Calculations on an H atom (neighbours Zn at 1.68 Å (which has 3 O), Zn at 1.75 Å (3 O); nearest O at 2.90 and 2.93 Å) at an O vacancy holding one H (charge 0; as H on metal; the missing O was bonded to 1 Ga and 2 Zn; nearest metals Zn at 1.8 Å, Zn at 2.1 Å, Zn at 2.7 Å, Zn at 2.8 Å and Ga at 2.8 Å) in Ga-Zn-O in the amorphous phase (Ga:Zn at. ratio 1:5) with LAK on r2SCAN geometries (remark: not checked against measurements; a learned potential made the glass; the structure isn't a minimum in HSE06; this form is never the stable one in HSE06) yield an isotropic hyperfine coupling a_iso(¹H) of 5.3 MHz, a principal value of A(¹H) with the smallest magnitude of 4.2 MHz, a ¹H hyperfine coupling tensor principal component (intermediate in magnitude) of 4.9 MHz and a largest-magnitude principal value of the ¹H hyperfine tensor of 6.8 MHz.